Q: What does RPBE ΔSCF on r²SCAN+rVV10 geometries give for a surface Co atom (bonded to 7 Si, and to Cl of the adsorbate; 0.5 Å below the adsorbate-free surface's top heavy atom) beside reacted SiH3Cl (split into SiH3 (on Co and Si) and Cl (on Co and Si)) on uncovered (111) face of CoSi<sub>2</sub> with a terminal silicon–cobalt–silicon trilayer (at a coverage of 0.91/nm²) (remark: its lab check passed, but had no case like this; its calibration, in a metal, may not carry over; other products may be lower)?
A: The Co 2p3/2 core-electron binding energy (CEBE) from E<sub>F</sub> on a scale anchored to one measured line is 778.29 eV.

Task: estimate the LDA result for t-phase ZrO<sub>2</sub> (P42/nmc) doped with 6.25% Gd (cation-site basis) and 3.12% F (anion-site basis) (relaxed lattice parameters and positions (zero stress), one Zr<sub>30</sub>Gd<sub>2</sub>O<sub>62</sub>F<sub>2</sub> SQS, no configurational averaging) (remark: not checked against measurements).
Answer: minimum pseudocubic lattice parameter 5.054 Å, pseudocubic lattice parameter b<sub>pc</sub>, with a<sub>pc</sub> ≤ b<sub>pc</sub> ≤ c<sub>pc</sub> 5.065 Å and long-axis lattice parameter of the pseudocubic cell 5.126 Å

Task: estimate the LAK on r²SCAN geometries result for an O atom (neighbours Ga at 1.86 Å (which has 4 O), In at 2.25 Å (4 O), Zn at 2.25 Å (4 O), In at 2.29 Å (6 O); 2.45 Å from the defect) at an O vacancy (charge 0; the missing O was bonded to 1 In, 1 Ga and 1 Zn; nearest metals Ga at 1.5 Å, In at 1.7 Å, Zn at 2.0 Å, Ga at 3.1 Å and Zn at 3.5 Å) in amorphous In-Ga-Zn-O (In:Ga:Zn = 2:1:1) (remark: such values missed their lab check; a learned potential made the glass).
Answer: NQCC C_Q for ¹⁷O -2.45 MHz and η (EFG) 0.71

Q: What does rev-vdW-DF2//r²SCAN+rVV10 give for the reaction O-[C6H11]* + Ru(EtCp)2 → O-Ru(EtCp)* + [C6H11]EtCp (Ru(EtCp)2 = bis(ethylcyclopentadienyl)ruthenium) at a full inhibitor layer of 3-hexyne (bound by hexyne + H* → C6H11*; 2.5 per nm²) on amorphous HfO2 with 6.7 OH per nm² (1.19 nm² cell) (remark: not checked against measurements; an unconfirmed saddle; one patch of a glass that a learned potential made)?
A: The ΔE<sub>TS</sub> (vs. separated reactants) is 3.01 eV and the surface reaction barrier starting from the adsorbed state is 3.68 eV.

Task: estimate the r²SCAN with HSE06 band edges result for a boron interstitial (B<sub>i</sub>) in c-Si (best-case growth conditions for incorporation, μ_B = -0.06 eV with the elemental standard state as zero) (remark: a lower state may be missing; the guest may have taken a host atom's site; not checked against measurements).
Answer: defect formation energy at the valence band maximum (q = +1) 2.97 eV and defect formation enthalpy with the Fermi energy at midgap 3.54 eV

Task: estimate the binary-encounter-Bethe (BEB) theory on Hartree-Fock orbitals with an ωB97M-V threshold result for gaseous CFBrI2 (name: bromofluorodiiodomethane) (remark: not checked against measurements).
Answer: total electron impact ionisation cross-section at 70 eV 15.8 Å², total electron impact ionisation cross-section at 100 eV 14.9 Å², total electron impact ionisation cross-section at 200 eV 11.3 Å², total electron impact ionisation cross-section at 500 eV 6.46 Å² and total electron impact ionisation cross-section at 1000 eV 3.87 Å²

Task: estimate the PBEsol + Landauer transport result for the (50-52)[1-210] symmetrical tilt boundary in hexagonal close-packed ruthenium (remark: the same calculation in r2SCAN missed its lab check).
Answer: area-specific resistance 0.772 fΩ m², mean electron reflection probability 53.2 % and areal Landauer conductance 0.6883 ×10¹⁵ S/m²

Task: estimate the ωB97M-V//ωB97X-D3(BJ) result for gaseous GeEt2 (name: diethylgermanium) (remark: not checked against measurements).
Answer: first vertical ionization energy 7.98 eV, adiabatic ionization energy 7.57 eV, E(neutral) − E(anion) with both at the neutral equilibrium geometry 0.46 eV, adiabatic EA 0.57 eV and vertical detachment energy (VDE) of the anion 0.61 eV